θ-Al2O3 (C2/m, #12), Si dopant on an Al site adjacent to a H interstitial defect, charge +1, spin 1/2, on the Al site with 4 O at a mean 1.77 Å, about C1 symmetry, nucleus: O with 1 Si at 1.66 Å and 2 Al at 1.91 to 1.96 Å, 2.16 Å from the atom with the most spin by r²SCAN on HSE06 geometries (remark: this charge is never the stable one; the sign means little, as η is near 1) → electric quadrupole interaction constant eQV_zz/h of O-17 -3.86 MHz